Simulation summary

Within revTPSS, RbCr5S8 [C2/m] (+1.5% biaxial strain in the (001) plane) is found to have a largest spin moment on one atom of 2.981 μB.